Computed values

We ran r²SCAN, harmonic on SrNiH3 [Pm-3m] and found that its r2SCAN minimum phonon frequency ω_min over cell-doubling modes (< 0 if imaginary) is -114 cm^-1, its r2SCAN maximum zone-center phonon frequency without the nonanalytic correction is 1056 cm^-1, its maximum phonon wavenumber at the r2SCAN level is 1062 cm^-1 and its softest optical mode frequency at the Γ point (r2SCAN, negative for an unstable mode) is 157 cm^-1.
We ran r²SCAN+rVV10, harmonic on Cs2LiYI6 [#225] and found that its r2SCAN minimum phonon frequency ω_min over cell-doubling modes (< 0 if imaginary) is -13 cm^-1, its r2SCAN maximum zone-center phonon frequency without the nonanalytic correction is 203 cm^-1, its phonon cut-off frequency from r2SCAN including dispersion interactions is 224 cm^-1, its largest imaginary phonon frequency from dispersion-corrected r2SCAN (given as negative, 0 if none) is -15 cm^-1, its lowest zone-center optical phonon frequency (dispersion-corrected r2SCAN, negative if imaginary) is -15 cm^-1 and its octahedral rotation mode frequency from vdW-corrected r2SCAN (negative values denote imaginary modes) is -14.9 cm^-1.